- Zr3Co [Cmcm]: r²SCAN ω_p 1.99 eV, rms electron group velocity at E_F 1.77 ×10⁵ m/s, ρ_0λ product 24.3 ×10⁻¹⁶ Ω m², min. plasma freq. 1.50 eV, largest principal plasma frequency 2.55 eV, ρ × λ (best axis) 16.0 ×10⁻¹⁶ Ω m²